Calculated properties

Mo1 Si2 [Pnma, orthorhombic], substitutional aluminum impurity at the silicon site (10-fold site), 1-in-16 replacement by HSE06 => substitution energy E_sub 0.62 eV
LaRhPdGa2 [P4/nmm], (100) surface, 6.5 Å film by PBEsol => surface energy per unit area 1.37 J/m²
Li1 O2 Rb1 Zn1 (110) [C2/m, monoclinic], 12.7 Å slab by r2SCAN+D4 => surface energy per unit area 1.03 J/m²
Bi2 Ge1 Mn1 S6 [R3, rhombohedral], substitutional antimony impurity at the bismuth site (site 1 of 2), 1-in-6 replacement by HISS (remark: not the ground state; doubtful: the cell isn't fully relaxed) => calculated largest energy gap near the Fermi level 1.538 eV, calculated E_LUMO − E_HOMO 1.538 eV, M_tot per cell 15 μB, highest spin moment of any atom 4.575 μB